Calculated properties

According to r2SCAN ΔSCF on r2SCAN+rVV10 geometries, a surface F atom (bonded to Al; 0.1 Å below the adsorbate-free surface's top heavy atom; one of 5 alike) beside intact adsorbed HNMe2 on F-covered AlN(0001) (3 F per 4 topmost Al) (coverage 1.00 per nm²) (remark: its lab check passed, but had no case like this; the slab has an unscreened polarization field; the slab's own field lowers the top's lines by roughly 0.55 eV against the substrate's; a bond of the surface opens) has a core-level F 1s binding energy (from the vacuum level of the adsorbate-free surface, calibrated to one measured line) of 690.48 eV.